DFT results

PBEsol run on monoclinic intermetallic MoAl4 in Cm, Pt-for-Mo substitution (PtMo) (10-fold site), substitution level 1/6 finished: electronic DOS in a window of about ±0.4 eV centered on the Fermi energy = 0.302 states/eV per atom
HSE06 run on rhombohedral Ti5Al2CN2 in R-3m, Bi-for-Ti substitution (BiTi) (next to 6 N), substitution level 1/20 finished: electronic DOS in a window of about ±0.4 eV centered on the Fermi energy = 0.344 states/eV per atom
HSE06 run on tetragonal intermetallic Ir3Cu in P4/mmm, neutral Cu-site vacancy (VCu), 32-site supercell finished: electronic DOS in a window of about ±0.4 eV centered on the Fermi energy = 0.614 states/eV per atom
OFR2 run on trigonal tantalum platinum selenide TaPt3Se8 in P-3m1 finished: electronic DOS in a window of about ±0.4 eV centered on the Fermi energy = 0.245 states/eV per atom
HSE06 run on TaNbV2N4 in P-6m2, Ru substituting for Ta, 1 in 4 finished: electronic DOS in a window of about ±0.4 eV centered on the Fermi energy = 0.213 states/eV per atom
r²SCAN+rVV10 run on hexagonal Ni2Ge (dinickel germanide) in P6_3/mmc, Pt-for-Ni substitution (PtNi) (14-fold site), substitution level 1/24 finished: electronic DOS in a window of about ±0.4 eV centered on the Fermi energy = 0.541 states/eV per atom
r²SCAN+SOC run on rhombohedral intermetallic Ru2Ni2Cu3 in R3m, Ag-for-Ru substitution (AgRu) (next to 6 Cu and 6 Ru), 25% Ag doping finished: electronic DOS in a window of about ±0.4 eV centered on the Fermi energy = 0.903 states/eV per atom
r²SCAN+SOC run on BaCuAlSi2 in I-4m2, Zn substituting for Si, 1 in 10 finished: electronic DOS in a window of about ±0.4 eV centered on the Fermi energy = 0.212 states/eV per atom
HISS run on hexagonal barium rhodium boride BaRh3B2 in P6/mmm, Au-for-Rh substitution (AuRh), substitution level 1/18 finished: electronic DOS in a window of about ±0.4 eV centered on the Fermi energy = 0.210 states/eV per atom
r2SCAN run on rhombohedral intermetallic NbMoCo4 in R-3m, neutral Co-site vacancy (VCo) (site 1 of 3), 36-site supercell finished: electronic DOS in a window of about ±0.4 eV centered on the Fermi energy = 1.093 states/eV per atom, spin polarisation of the electronic states near the Fermi level = -15.70 %, net μ_spin per cell = 44.43 μ_B, maximum site-projected spin moment = 1.899 μ_B
r2SCAN run on hexagonal zirconium niobium nitride ZrNb5N6 in P-6m2, O-for-N substitution (ON) (site 1 of 3), substitution level 1/24 finished: electronic DOS in a window of about ±0.4 eV centered on the Fermi energy = 0.240 states/eV per atom
r2SCAN run on CaMnIn5 in P4/mmm finished: electronic DOS in a window of about ±0.4 eV centered on the Fermi energy = 0.411 states/eV per atom, maximum site-projected spin moment = 3.865 μ_B
PBEsol run on monoclinic barium calcium tantalum oxide Ba2CaTaO6 in C2/m, neutral Ba-site vacancy (VBa), 30-site supercell finished: electronic DOS in a window of about ±0.4 eV centered on the Fermi energy = 0.945 states/eV per atom
PBEsol run on hexagonal intermetallic Hf2Al in P6_3/mmc finished: electronic DOS in a window of about ±0.4 eV centered on the Fermi energy = 0.862 states/eV per atom, G_VRH = 63.76 GPa, Hill-averaged Young's modulus = 162.3 GPa, elastic stiffness constant C11 = 208.6 GPa, elastic stiffness constant C12 = 105.7 GPa, elastic stiffness constant C13 = 54.54 GPa
PBEsol run on monoclinic tantalum tungsten carbide Ta2W3C5 in Cm finished: electronic DOS in a window of about ±0.4 eV centered on the Fermi energy = 0.494 states/eV per atom
r²SCAN+rVV10 run on tetragonal intermetallic V8Rh in I4/mmm, Hf-for-vanadium substitution (Hf_V) (next to 8 V), substitution level 1/24 finished: electronic DOS in a window of about ±0.4 eV centered on the Fermi energy = 1.077 states/eV per atom